{"compound": "SrH₄O₂Br₂", "space_group": "C2/m", "method": "DD-RSH-CAM", "computed minimum direct energy gap [eV]": 8.457}
{"compound": "BaS", "space_group": "P6₃/mmc", "system": "+2.25% shear strain between [0001] and [11-20]", "method": "AM05", "computed minimum direct energy gap [eV]": 2.243, "experiment": "unstrained BaS (NaCl structure, Fm-3m): smallest direct gap = 3.94 eV (2 K, at X)"}